Computed values

| crystal | space group | case | functional | defect formation enthalpy ΔH_f [eV] |
|---|---|---|---|---|
| orthorhombic ordered Sn0.5Ge0.5O2 | Cmmm, No. 65 | neutral V_Ge, 24-atom cell, from the pure elements | PBEsol | 11.6 |